[r²SCAN] CaCO3 (0001) [P321], outermost layer a half layer of Ca, subsurface CO3, from the bulk band edges: IP = 5.79 eV
[r2SCAN with HSE06 band edges] Er2Ge2O7 [P41212], N on O's site, site 8b at 0.06 0.66 0.18: emission bandwidth at room temperature for electron capture by a center of charge 0 = 0.70 eV
[r2SCAN+rVV10 with HSE06 band edges] ordered Ga0.5Al0.5Sb [I-42d], Sb antisite on the Ga site: zero-phonon energy for hole capture at a centre of charge 0 = 0.72 eV, Franck–Condon relaxation energy on hole trapping by the 0 charge state = 0.09 eV, emission maximum assuming radiative hole capture by a center of charge 0 = 0.63 eV, photoluminescence linewidth at room temperature for recombination of a valence-band hole with the defect in charge state 0 = 0.16 eV
[r²SCAN] ThAuSi [P-6m2], (0001) surface, ending in half a plane of Th over AuSi: outward shift δz of outer Th atoms with respect to mid-slab = -0.39 Å
[r2SCAN with HSE06 band edges] Ba3Sc(CO3)F7 [Cmcm], F vacancy, site 16h at 0.12 0.24 0.5: zero-phonon energy for hole capture at a centre of charge 0 = 5.77 eV, Franck–Condon relaxation energy on hole trapping by the 0 charge state = 1.54 eV, average phonon energy for hole capture in charge state 0 = 44 meV, lower-bound estimate of the Huang–Rhys parameter S for hole trapping in charge state 0 = 35.4, classical nonradiative hole-trapping barrier (defect charge 0 before capture) = 2.90 eV, emission maximum assuming radiative hole capture by a center of charge 0 = 4.23 eV
[r2SCAN with HSE06 band edges] defect chalcopyrite HgAl2Se4 [I-4], Al vacancy, site 2b at 0 0 0.5 (remark: further charges may be stable): zero-phonon energy for hole capture at a centre of charge 0 = 1.25 eV, Franck–Condon relaxation energy on hole trapping by the 0 charge state = 0.73 eV, emission maximum assuming radiative hole capture by a center of charge 0 = 0.52 eV, photoluminescence linewidth at room temperature for recombination of a valence-band hole with the defect in charge state 0 = 0.46 eV
[r2SCAN with HSE06 band edges] HfOS [P213], F atom occupying an O lattice site: ε(+/0) − E_v = 3.96 eV, E_c − ε(+/0) = 0.05 eV
[HSE] scheelite-type ScVO4 (112), outermost layer O, subsurface 2 O, from the bulk band edges: CBM depth below vacuum = 4.66 eV